DFT results

compound  space group  case  method  remark  volume per atom [Å^3/atom]
GePb3C3Sn  Pmm2  -  PBEsol  -  20.4
ordered Ta0.75Nb0.25C  C2/m  under biaxial strain of +1% in the (001) plane  LDA  -  10.9
AlCuAgPt  Pmmm  under biaxial strain of +2% in the (001) plane  PBE  -  15.1
ScYB2S6  R-3  -  revTPSS  -  20.6
Sc3Al2InN6  C2/m  +3% biaxial strain in the (001) plane  PBEsol  -  11.0
RuTiCa2O6  P4/mmm  -  PBE  -  11.8
CuCoMn2Sb2  P-4m2  under biaxial strain of +3% in the (100) plane  MACE-MPA-0 (machine-learned potential)  -  18.4
V4Pd2AlBi  Cm  -  PET-OMat-S (machine-learned potential)  -  15.7
TiMnLa2O6  Fm-3m  -  r2SCAN  doubtful  12.5
HfWC2  P-6m2  -  PET-OMat-S (machine-learned potential)  -  13.3
Mg9TmCo2  P6/mmm  -  PBE  -  20.4
Ti2CaSrO6  Cmcm  -  rigid-ion Morse (force field)  -  11.7